At the HISS level, Au3In2Sb5 [R3m] shows a volume per atom of 30.8 Å³/atom.